Computed values

- trigonal AlGaAs$_{2}$ (P3m1, #156): DFT-PBEsol elastic constant C$_{33}$ 151.1 GPa, elastic constant C$_{44}$ 32.31 GPa
- Sc4AlN5 (C2/m): PET-OMat-S (machine-learned potential) Hill shear modulus 143.9 GPa, VRH Young's modulus 347.7 GPa, Poisson's ratio (Voigt–Reuss–Hill average) 0.208, longitudinal wave speed c$_{L}$ in a polycrystal 9.654 km s⁻¹, S-wave velocity of the polycrystalline material 5.860 km s⁻¹, Θ$_{D}$ (elastic) 867.5 K
- rhombohedral NiCoSi$_{4}$ (R$\bar{3}$m, #166), +1% biaxial strain in the (10-10) plane: SevenNet-l3i5 (machine-learned potential) strain energy per atom 1.425 meV/atom, average in-plane stress (tensile positive) 1.764 GPa
- monoclinic Sn$_{2}$GeSi$_{3}$N$_{8}$ (Pm, #6): HSE06@PBE calculated band gap 3.24 eV
- monoclinic Ni$_{3}$PtFe$_{4}$ (C2/m, #12), +1.5% biaxial strain in the (001) plane: DFT-PBEsol DOS within ~0.2 eV of E$_{F}$ 0.657 states/eV per atom, spin polarisation in the vicinity of the Fermi level -49.48 %, maximum site-projected spin moment 2.809 μ_B
- monoclinic SiO$_{2}$ (silicon dioxide) (C2, #5), -1.5% biaxial strain in the (001) plane: BKS (force field) strain energy per atom 3.144 meV/atom, average in-plane stress (tensile positive) -1.896 GPa
- cubic AgRb$_{2}$SbCl$_{6}$, +2.4% biaxial strain in the (111) plane, other dimensions held: DFT-r2SCAN mean nearest-neighbour distance 2.891 Å, shortest Ag nearest-neighbour distance 2.728 Å, first-shell Ag bond distance (max.) 2.728 Å
- trigonal ZnMnSe$_{2}$ (P3m1, #156): DFT-PBEsol E$_{f}$ -0.43 eV/atom